Within r2SCAN, Sc2SiSe in P4/mmm is found to have an interband ε2 (3 eV) of 9.8 and an interband ε2 (5 eV) of 6.2.

Within r2SCAN, Ba(O2)3 in Pbca is found to have an energy of formation of -0.8 eV/atom.

Pt2ZrGa in P63/mmc was studied in r2SCAN, where its states at the Fermi level equals 0.52 per eV per atom.

Within r²SCAN+rVV10, C10H12IN3O in P-1 is found to have an electrons per atom (filled shells, C 2p) of 2.6, a band centre from the valence band top (filled shells, C 2p) of -5.41 eV, an electrons per atom (filled shells, H 1s) of 0.6, a band centre from the valence band top (filled shells, H 1s) of -6.66 eV, an electrons per atom (filled shells, O 2p) of 5.0 and a band centre from the valence band top (filled shells, O 2p) of -4.56 eV.

Within r2SCAN, Nb2Pd8Ge in Immm is found to have a mean Bader basin volume (Nb) of 13.0 Å³, a mean Bader basin volume (Pd) of 16.8 Å³ and a mean Bader basin volume (Ge) of 12.3 Å³.

Within r²SCAN+rVV10, Ag2GaSnTe4 in Fmm2 is found to have a field gradient Vzz (Sn) of -2.12 ×10²¹ V/m² and a field gradient's asymmetry (Sn) of 0.35.

Within r²SCAN + SOC, RbZnPS4 in P21/m is found to have a r2SCAN gap with the coupling of 2.48 eV.

CaLaY2Te4 in P2/m was studied in r²SCAN+rVV10, where its electrons per atom (filled shells, Te 5p) equals 4.7 and its band centre from the Fermi level (filled shells, Te 5p) equals -4.35 eV.